Calculated properties

compound  symmetry  system  experimental value  method  result
hexagonal FeSi  P63/mmc, #194  initially wurtzite  FeSi (cubic, P213): formation enthalpy -80.4 kJ/mol, or -0.417 eV/atom  PBEsol  formation energy 0.22 eV per atom
cubic perovskite BaMoO3  Pm-3m  at 5 GPa  -  r2SCAN  lowest ω_opt(Γ) (< 0 if imaginary) 152.3 cm-1
rhombohedral Y2NP  R-3m, #166  uniaxially strained by +1.6% along [1-100]  -  PBEsol  average Poisson strain -0.432 %
MgZn2Te3  P3m1  -  -  HSE06@PBE  calculated direct gap E_g,dir 2.237 eV